Ba-La-Pt-Sn compound BaLa2Pt3Sn3 in No. 155
functional: PET-MAD-S 1.6 (machine-learned potential)
remark: doubtful: the cell and its end members may not have kept one structure
alloy formation enthalpy from the P-6m2 parent compounds BaPtSn and LaPtSn: 35.65 meV/atom